{"formula": "amorphous oxide with a metal composition of In:Ga:Zn = 2:3:1", "case": "O vacancy holding one H (charge 0; as H on metal; the missing O was bonded to 1 In, 2 Ga and 1 Zn; nearest metals Ga at 1.8 Å, Ga at 2.2 Å, In at 2.4 Å, Zn at 2.9 Å and Ga at 3.6 Å)", "xc": "r²SCAN", "remark": "not checked against measurements; a learned potential made the glass; it may ionize in a larger cell; this form is never the stable one in HSE06", "standard deviation of the complete electron paramagnetic resonance line shape from hyperfine coupling to indium, gallium and hydrogen nuclei [mT]": 117.0, "root-mean-square width of the entire electron spin resonance spectrum arising from indium, gallium and hydrogen hyperfine interactions (neglecting the nucleus that broadens it most) [mT]": 35.2, "spin participation ratio (as a fraction of a cell of about 170 atoms)": 0.049}
{"formula": "amorphous InGaZnO4", "case": "O vacancy holding one H (charge 0; as H on metal; the missing O was bonded to 1 In, 1 Ga and 2 Zn; nearest metals Ga at 2.0 Å, Zn at 2.2 Å, In at 2.3 Å, Zn at 2.4 Å and In at 3.5 Å)", "xc": "r²SCAN", "remark": "not checked against measurements; a learned potential made the glass; it may ionize in a larger cell; this form is never the stable one in HSE06", "standard deviation of the complete electron paramagnetic resonance line shape from hyperfine coupling to indium, gallium and hydrogen nuclei [mT]": 132.4, "root-mean-square width of the entire electron spin resonance spectrum arising from indium, gallium and hydrogen hyperfine interactions (neglecting the nucleus that broadens it most) [mT]": 26.5, "spin participation ratio (as a fraction of a cell of about 170 atoms)": 0.028}